Computed values

According to DD-r2SCANH with spin-orbit coupling, gallium arsenide has a theoretical bandgap of 1.24 eV. Experimentally, it has a band gap of 1.43 eV (sphalerite, at Γ).

At the DFT-HSE06 level, SnGe7Te8 (R3m) shows a theoretical bandgap of 0.55 eV.

According to HSEsol, InAl2N3 (#36) has a theoretical bandgap of 3.61 eV.

According to G0W0 with spin-orbit coupling, HgZnS2 (#160) has a theoretical bandgap of 1.48 eV.